zirconium in P63/mmc, #194, C bound to a monovacancy, equilibrated vacancies, P_CH4 = P_H2 = 1 bar, provided no compound phase forms by PBEsol on rescaled r²SCAN geometries (remark: not checked against measurements; a site further from the vacancy may bind it more) -> log10 of the solubility in C atoms per host atom (100 °C) -13.5, log10 of the solubility in C atoms per host atom (400 °C) -4.7
Ta4N5 in I4/m, #87, C interstitial, CH4 and H2 partial pressures of 1 bar each, compound formation neglected by r²SCAN+rVV10 on rescaled r²SCAN geometries (remark: not checked against measurements) -> log10 of the solubility in C atoms per host atom (100 °C) -47.7, log10 of the solubility in C atoms per host atom (400 °C) -24.5, log10 of the solubility in C atoms per host atom (800 °C) -13.6